First-principles data

InGaZnO4 (amorphous, quench rate = 270 K/ps), In atom (bonded to 5 O at 2.04 to 2.25 Å), defect-free, quenched sample 3 | LAK on r²SCAN geometries (remark: such values missed their lab check, which had only other elements; a learned potential made the glass) | ¹¹⁵In quadrupolar coupling constant C_Q -212 MHz